DFT results

At the r2SCAN level, Ni$_{2}$Hf$_{4}$SbAs (Pm) shows a magnitude of the As quadrupole coupling constant of 17.0 MHz and a frequency of the uppermost As NQR line of 9.45 MHz.

According to r2SCAN, Al$_{3}$CoSc$_{3}$Ge$_{2}$ (P-62m) has a bulk elastic modulus of 110 GPa.

According to HSE06, C$_{13}$H$_{12}$CuN$_{2}$O$_{8}$ (P-1) has a calculated energy gap of 3.86 eV.

At the r2SCAN+rVV10 level, LaSb$_{3}$ (Pm-3m) shows a wavelength of the dip in reflectivity of 450 nm and a reflectance at the dip of 61 %.

At the r2SCAN+rVV10 level, MnGeAsO (P4/nmm) shows an As 4s orbital occupancy per atom of 1.8, a centroid of the occupied As 4s PDOS (E$_{F}$ = 0) of -10.26 eV, an As 4p orbital occupancy per atom of 3.7, a centroid of the occupied As 4p PDOS (E$_{F}$ = 0) of -2.37 eV, an O 2p orbital occupancy per atom of 4.9 and a centroid of the occupied O 2p PDOS (E$_{F}$ = 0) of -4.80 eV.

At the r2SCAN level, RuNa$_{3}$O$_{4}$ (C2/m) shows an elastic constant C$_{11}$ of 148 GPa, an elastic constant C$_{12}$ of 47.8 GPa, an elastic constant C$_{13}$ of 36.9 GPa, an elastic constant C$_{22}$ of 149 GPa, an elastic constant C$_{23}$ of 32.3 GPa and an elastic constant C$_{33}$ of 148 GPa.

According to r2SCAN, trisodium antimonate (P2/c) has a K/μ of 1.51, a longitudinal speed of sound of 5.80 km/s, a shear sound velocity of 3.44 km/s, a Debye-averaged speed of sound of 3.81 km/s, a θ$_{D}$ of 493 K and a minimum lattice contribution to the thermal conductivity of 1.3 W/(m·K).

At the r2SCAN level, AlGa$_{4}$Zn$_{3}$Ca$_{2}$ (P-4m2) shows an interband contribution to ε$_{2}$ at 0.5 eV of 31, an interband contribution to ε$_{2}$ at 0.75 eV of 24, an interband contribution to ε$_{2}$ at 1 eV of 17, an interband contribution to ε$_{2}$ at 1.25 eV of 14, an interband contribution to ε$_{2}$ at 1.5 eV of 18 and an interband contribution to ε$_{2}$ at 2 eV of 26.